Simulation summary

## Zn3SSe2 (P3m1), neutral S vacancy, 24-atom cell
rev-vdW-DF2 results
computed largest gap near EF: 1.048 eV
computed energy separation between the highest filled and lowest empty states: 1.048 eV

## monoclinic lutetium tantalate (No. 13), Nb_Ta center, 1 of 4 replaced
GGA-PBE results
computed largest gap near EF: 3.849 eV
computed energy separation between the highest filled and lowest empty states: 3.849 eV

## tetragonal hafnia, neutral Hf_i center, +2.25% biaxial strain in the (001) plane, 24-atom supercell
GGA-PBE results
computed largest gap near EF: 2.158 eV
computed energy separation between the highest filled and lowest empty states: 1.054 eV
lab value: undoped HfO2 (phase not stated): band gap = 5.78 eV

## Sc3In2N5 (R-3m), C substituting for N (site 1 of 3), 6.67% C
GGA-PBEsol results
computed largest gap near EF: 0.976 eV
computed energy separation between the highest filled and lowest empty states: 0.000 eV

## orthorhombic SnGe3O8 (No. 65)
DFT-LDA results
computed largest gap near EF: 1.526 eV
computed energy separation between the highest filled and lowest empty states: 1.526 eV

## HfZrSn4S8Se4 (P1)
HSE results
computed largest gap near EF: 1.326 eV
computed energy separation between the highest filled and lowest empty states: 1.326 eV

## monoclinic Si2GeO6 (No. 5), neutral v_O center (site 2 of 3), supercell of 36 atoms
PBE+D3(BJ) results
computed largest gap near EF: 4.407 eV
computed energy separation between the highest filled and lowest empty states: 4.407 eV

## tetragonal GeSiO4 (No. 113)
DFT-LDA results
computed largest gap near EF: 2.837 eV
computed energy separation between the highest filled and lowest empty states: 2.837 eV

## orthorhombic barium lead zirconium oxide BaPbZr2O6 (No. 38), neutral v_O center (3-fold site), supercell of 30 atoms
GGA-PBEsol results
computed largest gap near EF: 1.435 eV
computed energy separation between the highest filled and lowest empty states: 0.716 eV

## CsKO (F-43m), neutral K vacancy, 48-atom cell
DFT-LDA results
computed largest gap near EF: 1.787 eV
computed energy separation between the highest filled and lowest empty states: 0.000 eV

## trigonal indium gallium nitride InGa2N3 (No. 156), neutral v_N center (site 2 of 6), supercell of 36 atoms
GGA-PBEsol results
computed largest gap near EF: 0.738 eV
computed energy separation between the highest filled and lowest empty states: 0.000 eV

## rhombohedral zinc indium aluminum oxide Zn3InAlO6 (No. 160)
r²SCAN results
computed largest gap near EF: 1.869 eV
computed energy separation between the highest filled and lowest empty states: 1.869 eV